Al$_6$IrGe$_2$ (space group P$\bar{6}$2m, #189) by r²SCAN → L* (CIELAB colour) 83, a* 0.00, CIELAB b* -3, chroma C* 3
InHfPt$_2$ (space group P6$_3$/mmc, #194) by r²SCAN → L* (CIELAB colour) 66, a* 3, CIELAB b* -10, chroma C* 11